First-principles data

We ran SevenNet-0 (machine-learned potential) on MnFePt intermetallic (P3m1) and found that its mean atomic volume is 12.6 Å3/atom.
When niobium tantalum sulfide (NbTaS4) (P2/m) (under 1 GPa) is calculated with PBE+D3(BJ), the density of states within about 0.2 eV of the Fermi energy is 0.494 states/eV per atom.
When hcp Al (P6_3/mmc) is calculated with MS2, the calculated band gap Eg is 0.00 eV. Experiment gives Al (phase not stated) a band gap of 0 eV (a metal, no gap).
When Mg6Zn2CN (P4/mmm) is calculated with PET-OMat-S (machine-learned potential), the c44 is 44.69 GPa.